First-principles data

crystal  symmetry  method  remark  highest zone-center phonon [cm⁻¹]
InGa2P2As  I-4m2  DFT-PBEsol  without LO-TO splitting  347
MnGa2O4  Fd-3m  DFT-PBEsol  without LO-TO splitting  667